Task: estimate the LAK on r²SCAN geometries result for an O atom (bonded to 3 Ga at 1.87 to 1.92 Å) (the lower in coupling of 2 such) in non-crystalline Ga-Zn oxide of metal composition Ga:Zn = 5:1 (defect-free, quenched sample 5) (remark: such values missed their lab check; a learned potential made the glass).
Answer: ¹⁷O C_Q 4.97 MHz

Task: estimate the LAK on r²SCAN geometries result for an O atom (bonded to 2 In and 1 Ga; 2.99 Å from the defect) at an O vacancy with one H 3.2 Å away (charge -1; as H on metal; the missing O was bonded to 1 In, 1 Ga and 1 Zn; the metals nearest to the vacant site are In at 1.7 Å, In at 2.0 Å, In at 2.3 Å, Zn at 2.3 Å and Zn at 3.7 Å) in amorphous oxide with a metal composition of In:Ga:Zn = 5:1:6 (remark: such values missed their lab check; a learned potential made the glass; the structure isn't a minimum in HSE06; metals trap two of the electrons, and in HSE06 such forms are almost never as stable as charge +1).
Answer: ¹⁷O C_Q -4.15 MHz

Q: What does r²SCAN with semicore states give for an O atom (bonded to 1 In and 2 Ga at 1.86 to 2.21 Å) in amorphous oxide with a metal composition of In:Ga:Zn = 3:2:1 (defect-free, quenched sample 4) (remark: such values missed their lab check; a learned potential made the glass)?
A: The ¹⁷O C_Q is 5.19 MHz.

Q: What does HSE06 on r²SCAN geometries give for an O atom (bonded to 4 In; 3.54 Å from the defect) at interstitial H (charge +1; as a hydroxyl; nearest metals In at 2.5 Å, In at 2.6 Å, In at 2.7 Å, In at 2.8 Å and In at 3.0 Å) in glassy In₂O₃ (remark: such values missed their lab check; a learned potential made the glass)?
A: The ¹⁷O C_Q is -1.95 MHz.

Q: What does HSE06 on r²SCAN geometries give for an O atom (bonded to 1 In and 2 Ga; 3.39 Å from the defect) at an O vacancy (charge +2; the missing O was bonded to 2 In and 2 Ga; nearest metals Ga at 1.7 Å, Ga at 2.2 Å, In at 2.5 Å, In at 2.9 Å and Ga at 3.1 Å) in non-crystalline In-Ga oxide of metal composition In:Ga = 1:5 (remark: such values missed their lab check; a learned potential made the glass; includes a lasting rearrangement of the glass; the sign means little, as η is near 1)?
A: The ¹⁷O C_Q is 3.44 MHz.

Q: What does LAK on r²SCAN geometries give for an O atom (bonded to 2 In and 2 Zn; 3.42 Å from the defect) at an O vacancy holding two H (charge 0; as two H on metals; the missing O was bonded to 3 In and 1 Zn; nearest metals In at 2.0 Å, Zn at 2.1 Å, In at 2.2 Å, In at 2.3 Å and Zn at 3.6 Å) in amorphous oxide with a metal composition of In:Ga:Zn = 2:1:2 (remark: such values missed their lab check; a learned potential made the glass)?
A: The ¹⁷O C_Q is 2.18 MHz.

Task: estimate the r2SCAN result for an O atom (bonded to 1 In and 2 Ga; 2.91 Å from the defect) at an O vacancy with one H 2.1 Å away (charge -1; as H on metal; the missing O was bonded to 3 Ga; the metals nearest to the vacant site are Ga at 1.7 Å, In at 1.7 Å, Ga at 2.7 Å, Ga at 3.3 Å and Ga at 3.4 Å) in amorphous In-Ga oxide (In:Ga = 1:1) (remark: such values missed their lab check; a learned potential made the glass; metals trap two of the electrons, and in HSE06 such forms are almost never as stable as charge +1; includes a lasting rearrangement of the glass).
Answer: ¹⁷O C_Q 5.49 MHz and asymmetry parameter of the nuclear quadrupole interaction 0.28

Q: What does LAK on r²SCAN geometries give for an O atom (bonded to 1 In and 2 Ga; 2.92 Å from the defect) at an O vacancy holding one H (charge -1; as H on metal; the missing O was bonded to 1 In, 1 Ga and 1 Zn; nearest metals Ga at 1.7 Å, In at 2.0 Å, Zn at 2.2 Å, Ga at 3.2 Å and Ga at 3.7 Å) in amorphous oxide with a metal composition of In:Ga:Zn = 1:4:1 (remark: such values missed their lab check; a learned potential made the glass; metals trap two of the electrons, and in HSE06 such forms are almost never as stable as charge +1)?
A: The ¹⁷O C_Q is 4.74 MHz.

Task: estimate the r²SCAN with semicore states result for an O atom (bonded to 2 Ga and 1 Zn at 1.82 to 2.01 Å) in non-crystalline Ga-Zn oxide of metal composition Ga:Zn = 2:1 (defect-free, quenched sample 4) (remark: such values missed their lab check; a learned potential made the glass).
Answer: ¹⁷O C_Q 5.23 MHz

Q: What does LAK on r²SCAN geometries give for an O atom (bonded to 1 In, 1 Ga and 2 Zn; 3.01 Å from the defect) at an O vacancy (charge 0; the missing O was bonded to 2 In and 1 Ga; nearest metals In at 1.3 Å, In at 1.8 Å, Ga at 2.9 Å, Zn at 3.3 Å and Zn at 3.5 Å) in amorphous oxide with a metal composition of In:Ga:Zn = 1:3:2 (remark: such values missed their lab check; a learned potential made the glass)?
A: The ¹⁷O C_Q is -3.45 MHz.

Q: What does LAK on r²SCAN geometries give for an O atom (bonded to 2 Ga and 1 Zn at 1.84 to 1.95 Å) in non-crystalline Ga-Zn oxide of metal composition Ga:Zn = 1:5 (defect-free, quenched sample 5) (remark: such values missed their lab check; a learned potential made the glass)?
A: The ¹⁷O C_Q is 3.78 MHz.

Task: estimate the HSE06 on r²SCAN geometries result for an O atom (bonded to 3 In and 1 Zn; 3.22 Å from the defect) at interstitial H (charge -1; as H on metal; nearest metals In at 1.9 Å, Zn at 2.0 Å, In at 2.2 Å, In at 3.2 Å and In at 3.2 Å) in non-crystalline In-Zn oxide of metal composition In:Zn = 1:2 (remark: such values missed their lab check; a learned potential made the glass; usually not the lowest form at this charge).
Answer: ¹⁷O C_Q -1.70 MHz

Task: estimate the r²SCAN with semicore states result for an O atom (bonded to 2 In and 1 Ga at 1.83 to 2.26 Å) in non-crystalline In-Ga oxide of metal composition In:Ga = 1:2 (defect-free, quenched sample 4) (remark: such values missed their lab check; a learned potential made the glass).
Answer: ¹⁷O C_Q 6.38 MHz

Task: estimate the LAK on r²SCAN geometries result for an O atom (bonded to 3 Ga at 1.81 to 1.95 Å) in glassy Ga₂O₃ (defect-free, quenched sample 5) (remark: such values missed their lab check; a learned potential made the glass).
Answer: ¹⁷O C_Q 3.73 MHz

Task: estimate the LAK on r²SCAN geometries result for an O atom (bonded to 1 In, 1 Ga and 1 Zn at 1.85 to 2.05 Å) in amorphous In-Ga-Zn oxide (In:Ga:Zn = 1:3:6) (defect-free, quenched sample 6) (remark: such values missed their lab check; a learned potential made the glass).
Answer: ¹⁷O C_Q 4.93 MHz

Task: estimate the r2SCAN result for an O atom (bonded to 2 In and 2 Zn; 3.29 Å from the defect) at an O vacancy (charge 0; the missing O was bonded to 2 In and 2 Zn; nearest metals In at 1.6 Å, Zn at 1.8 Å, In at 2.3 Å, Zn at 2.5 Å and Zn at 3.4 Å) in amorphous oxide with a metal composition of In:Ga:Zn = 2:1:3 (remark: such values missed their lab check; a learned potential made the glass).
Answer: ¹⁷O C_Q 2.75 MHz and asymmetry parameter of the nuclear quadrupole interaction 0.58